DD-r²SCANH with spin-orbit coupling predicts that zeta-Nb2O5 has an excess of the least direct gap over the band gap by DD-r2SCANH of 0.15 eV.

DD-r²SCANH with spin-orbit coupling predicts that Sr2NbO4Cl [Pbcm] has an excess of the least direct gap over the band gap by DD-r2SCANH of 0.01 eV.

DD-r²SCANH with spin-orbit coupling predicts that SrO2 [I4/mmm] has an excess of the least direct gap over the band gap by DD-r2SCANH of 0.00 eV.

DD-r²SCANH with spin-orbit coupling predicts that KLuZnTe3 [Cmcm] has an excess of the least direct gap over the band gap by DD-r2SCANH of 0.00 eV.

DD-r²SCANH predicts that SiS2 [P21/c] has an excess of the least direct gap over the band gap by DD-r2SCANH of 0.22 eV.

DD-r²SCANH with spin-orbit coupling gives InSiS3 [P-31m] an excess of the least direct gap over the band gap by DD-r2SCANH of 0.79 eV.

DD-r²SCANH with spin-orbit coupling predicts that InSnBr3 [R3c] has an excess of the least direct gap over the band gap by DD-r2SCANH of 0.00 eV.

DD-r²SCANH with spin-orbit coupling gives wurtzite ZnS [P63mc] an excess of the least direct gap over the band gap by DD-r2SCANH of 0.00 eV.

DD-r²SCANH with spin-orbit coupling gives HfZr2Se6 [P-3m1] an excess of the least direct gap over the band gap by DD-r2SCANH of 0.69 eV.

DD-r²SCANH with spin-orbit coupling predicts that Sb(BF4)F4 [P21/c] has an excess of the least direct gap over the band gap by DD-r2SCANH of 0.00 eV.

DD-r²SCANH with spin-orbit coupling predicts that Ca2HgSe3 [C2/c] has an excess of the least direct gap over the band gap by DD-r2SCANH of 0.18 eV.

DD-r²SCANH with spin-orbit coupling predicts that Ag3HfF7 [Cm] has an excess of the least direct gap over the band gap by DD-r2SCANH of 0.06 eV.

DD-r²SCANH with spin-orbit coupling predicts that FeSbSe [P21/c] has an excess of the least direct gap over the band gap by DD-r2SCANH of 0.13 eV.

DD-r²SCANH gives LiC5O4NH8 [P1] an excess of the least direct gap over the band gap by DD-r2SCANH of 0.00 eV.

DD-r²SCANH with spin-orbit coupling predicts that ZnSn3Nb2O9 [Cm] has an excess of the least direct gap over the band gap by DD-r2SCANH of 0.67 eV.

DD-r²SCANH with spin-orbit coupling gives cubic SrSnO3 an excess of the least direct gap over the band gap by DD-r2SCANH of 0.81 eV.

DD-r²SCANH with spin-orbit coupling gives Zn2Sn2SbP3 [C2] an excess of the least direct gap over the band gap by DD-r2SCANH of 0.00 eV.

DD-r²SCANH with spin-orbit coupling predicts that SrSc2O4 [Cmcm] has an excess of the least direct gap over the band gap by DD-r2SCANH of 0.11 eV.

DD-r²SCANH with spin-orbit coupling gives InTaO4 [Cmmm] an excess of the least direct gap over the band gap by DD-r2SCANH of 0.00 eV.

DD-r²SCANH with spin-orbit coupling gives PbSb2O6-type CaSb2O6 an excess of the least direct gap over the band gap by DD-r2SCANH of 0.30 eV.

DD-r²SCANH with spin-orbit coupling predicts that LaHfSbO6 [P312] has an excess of the least direct gap over the band gap by DD-r2SCANH of 0.02 eV.

DD-r²SCANH with spin-orbit coupling gives CsCuSe4 [P212121] an excess of the least direct gap over the band gap by DD-r2SCANH of 0.03 eV.

DD-r²SCANH with spin-orbit coupling gives Na3AgS2 [Ibam] an excess of the least direct gap over the band gap by DD-r2SCANH of 0.31 eV.

DD-r²SCANH with spin-orbit coupling gives HfSeS [P3m1] an excess of the least direct gap over the band gap by DD-r2SCANH of 0.91 eV.

DD-r²SCANH with spin-orbit coupling gives NiAs-type MgTe [P63/mmc] an excess of the least direct gap over the band gap by DD-r2SCANH of 1.43 eV.

DD-r²SCANH with spin-orbit coupling gives CsCuS4 [P212121] an excess of the least direct gap over the band gap by DD-r2SCANH of 0.03 eV.

DD-r²SCANH with spin-orbit coupling predicts that Ca2VO4Br [Pbcm] has an excess of the least direct gap over the band gap by DD-r2SCANH of 0.02 eV.

DD-r²SCANH with spin-orbit coupling gives Ba2CaWO6 [I4/m] an excess of the least direct gap over the band gap by DD-r2SCANH of 0.02 eV.

DD-r²SCANH with spin-orbit coupling gives Ba5Sc6O14 [Cmc21] an excess of the least direct gap over the band gap by DD-r2SCANH of 0.01 eV.

DD-r²SCANH with spin-orbit coupling gives AgZn2AlSe4 [I-42m] an excess of the least direct gap over the band gap by DD-r2SCANH of 0.00 eV.

DD-r²SCANH with spin-orbit coupling gives Cu2GaAlTe4 [I-4] an excess of the least direct gap over the band gap by DD-r2SCANH of 0.15 eV.

DD-r²SCANH with spin-orbit coupling predicts that SrSiF6 [R-3] has an excess of the least direct gap over the band gap by DD-r2SCANH of 0.19 eV.